Task: estimate the B3LYP-D4/C-PCM result for the transition state of neutral hydrolysis of the Sc-O bond in Sc(OH)$_{2}$(H$_{2}$O)-OSc(OH)$_{2}$(H$_{2}$O) (Sc$_{2}$O$_{3}$ cluster) in aqueous solution (3 further explicit waters, in pure water, hydrolysis; at this point: Sc-O breaks).
Answer: Sc-O distance (bond to the leaving group) 3.119 Å and magnitude of the imaginary frequency 52 cm-1

Task: estimate the r²SCAN result for diffusion of the Si self-interstitial along the coincidence interface of tetragonal MoSi2(110) with N-terminated WC-type TaN(0001) (commensurate 4:9 interface supercell, rotated 0.1°, TaN strained 2.8%/2.5%) (remark: this method missed its lab check; an idealized interface).
Answer: segregation energy from the same defect in bulk MoSi2 (negative if bound) -5.96 eV

Q: What does RPBE at r2SCAN's lattice give for the complex formed by Al substituting for Si and an O-site vacancy (AlSi–VO) in HfSiO$_{4}$ (hafnium orthosilicate) (I4$_{1}$/amd, #141) (defect charge +1, Cs point symmetry)?
A: The mean distance from Al to 3 O neighbours (for the defect's Al) is 1.714 Å.

Q: What does HSE06 give for a Si dangling bond (backed by two Si and one O) with added CH3 near the interface of SiO2 on Si0.75Ge0.25(001) strained to Si (0.8 angstroms inside the Si$_{0.75}$Ge$_{0.25}$ from interface 2) (remark: one site in one model; the site was built around H, so may be tight; a lower structure may be missing; its depth differs with its charge; not checked against measurements)?
A: The passivation reaction energy (negative if exothermic) exchanging atoms with graphite and H2 molecules (Fermi level at mid-gap of Si0.75Ge0.25) is -0.64 eV and the passivation reaction energy (negative if exothermic) from CH4, releasing 1/2 H2 (Fermi level at mid-gap of Si0.75Ge0.25) is 0.73 eV.

Q: What does r2SCAN+rVV10 give for the reaction OMe* + H* → MeOH (ligand's removal by adsorbed hydrogen; following MeOH → OMe* + H*) on Pt(111) clean surface (slab model with a 1.07 nm² lateral cell) (remark: its electronic state is in doubt)?
A: The H-O distance at the transition state (a bond that the reaction forms) is 1.59 Å, the H-Pt distance at the transition state (a bond that the reaction breaks, shortest of 3) is 1.63 Å, the H-Pt distance at the transition state (a bond that the reaction breaks, longest of 3) is 3.56 Å, the O-Pt distance at the transition state (a bond that the reaction breaks) is 2.04 Å and the lower bound on the transition state's imaginary frequency is 531 cm-1.

Task: estimate the optB88-vdW//rev-vdW-DF2 result for the reaction cyclo[CH(SiCl)CHCHCHCH]* → (Cp)* + SiCl* on Si-terminated Mo5Si3(110) (remark: the same calculation in rev-vdW-DF2 missed its lab check).
Answer: activation barrier from the adsorbed reactant 0.78 eV

Q: What does HSE06 give for an O vacancy with added SH near the interface of amorphous HfO2 on amorphous In2O3 (0.6 Å into the amorphous In2O3 from interface 1) (remark: one site in one model; the passivant doesn't stay bonded at the defect; its depth differs with its charge; this method missed its lab check)?
A: The isotropic S-33 hyperfine coupling of the atom with the most spin (charge state +6) is 40.3 MHz.

Task: estimate the LAK on r2SCAN geometries result for a Zn atom (bonded to 5 O at 1.95 to 2.27 Å) in amorphous ternary oxide containing gallium and zinc in a mole ratio of 1 to 2 (non-defective cell, melt-quench realization 3) (remark: such values missed their lab check; a learned potential made the glass).
Answer: quadrupole coupling C_Q of ⁶⁷Zn 21.6 MHz

Task: estimate the ωB97M-V//ωB97X-D3(BJ) result for gaseous NiF(iPr-amd)⁺ (cation of: (N,N'-diisopropylacetamidinato)fluoronickel) (remark: a ground state's spin is unsure).
Answer: ground-state spin multiplicity 4

Q: What does r2SCAN-D4/SMD//B3LYP-D4 give for cleavage of Si-C in Si(OH)F$_{2}$-CH$_{2}$SiH$_{3}$ by 2 HF (aq), cluster model of SiC or SiCO (associative (A) path, second alternative to the lowest found, 3 added explicit waters, 1 M preassembled etchant) (remark: this method missed its lab check)?
A: The Gibbs energy barrier at 25 °C (largest rise from the reactants or any minimum reached first) is 132.4 kJ/mol.

Q: What does r2SCAN+rVV10 give for a slab model of the orthorhombic Pca21 Hf$_{0.5}$Zr$_{0.5}$O$_{2}$ (111) surface (free-standing, 10 cation layers) (c as the polar axis, Hf layers alternating with Zr layers, 45 Å² surface cell with 1 H⁺ bound to the negative side and 1 OH⁻ to the positive side) (remark: not checked against measurements)?
A: The mean bond length of OH bound to 2 cations (at the polarization's positive face) is 2.26 Å and the mean Bader charge of OH bound to 2 cations (at the polarization's positive face) is -0.69 e.

Task: estimate the harmonic transition-state theory on optB88-vdW//rev-vdW-DF2 result for the reaction Rh(hfac)(CO)2* → Rh(CO)2* + hfac* on Rh(211) precovered with 5.6 Al per nm² (1.78 nm² cell, hfac: hexafluoroacetylacetonate) (remark: the same calculation in rev-vdW-DF2 missed its lab check on clean surfaces' barriers; may be too fast, as any rise to the separated fragments isn't counted; DFT didn't follow the whole path).
Answer: log10 of the reaction probability per collision from the gas (300 °C) 0.0

Q: What does LAK ΔSCF on r2SCAN geometries give for a Ga atom (with a share of the trapped electrons; neighbours O at 1.89, 1.93 and 1.94 Å; nearest metal Zn at 2.68 Å; 1.66 Å from the defect) at an O vacancy holding one H (charge -1; as H on metal; the missing O was bonded to 1 In, 1 Ga and 2 Zn; nearest metals Ga at 1.7 Å, Zn at 1.9 Å, Zn at 1.9 Å, In at 2.6 Å and Ga at 3.2 Å) in amorphous oxide with a metal composition of In:Ga:Zn = 4:2:3 (remark: not checked against measurements; a learned potential made the glass; metals trap two of the electrons, and in HSE06 such forms are almost never as stable as charge +1; without the cell's charged background, about 0.2 eV higher per unit of positive charge)?
A: The core-level Ga 2p binding-energy shift (relative to its element's mean in the defect-free film) is -0.21 eV.

Task: estimate the HISS result for an O dangling bond (backed by one Si) with added F near the interface of SiO2 on the polar faces of 4H-SiC (depth 3.3 Å in a-SiO$_{2}$ from interface 1, on Si-face 4H-SiC (0001)) (remark: one site in one model; shallow levels aren't counted; a lower structure may be missing; the passivant doesn't stay bonded at the defect; the defect moves or rebonds away from this site; a charge that is stable in HSE06 wasn't tried in r2SCAN; its depth differs with its charge).
Answer: stable charge with the Fermi level at the VBM of 4H-SiC 1 e and stable charge with the Fermi level at the CBM of 4H-SiC -2 e

Task: estimate the r²SCAN result for an O atom (bonded to 3 Ga; 3.44 Å from the defect) at interstitial H (charge +1; as a hydroxyl; nearest metals Ga at 2.5 Å, In at 2.6 Å, Ga at 2.7 Å, In at 2.9 Å and Ga at 2.9 Å) in amorphous oxide with a metal composition of In:Ga:Zn = 2:3:1 (remark: not checked against measurements; a learned potential made the glass; without the cell's charged background, about 0.2 eV higher per unit of positive charge; with the core hole its sign may differ).
Answer: initial-state O 1s binding-energy shift (relative to its element's mean in the defect-free film) 0.13 eV and initial-state O 1s binding-energy shift (relative to the same atom without the defect) 0.01 eV

Task: estimate the rev-vdW-DF2 result for splitting of Hf(HCl)(NH$_{2}$)Cl* into Hf(NH$_{2}$)Cl* + HCl* on the mixed hafnium/nitrogen-terminated HfN(100) surface (remark: freeing the products takes more than this barrier; a reactant or product has no intact minimum; further bonds break past the saddle).
Answer: Hf-Cl distance in the transition state (breaking bond) 3.77 Å, magnitude of the transition state's imaginary frequency (rigid slab) 27 cm-1, net Bader charge on the adsorbate in the transition state -0.31 e and zero-point correction to the forward barrier -0.01 eV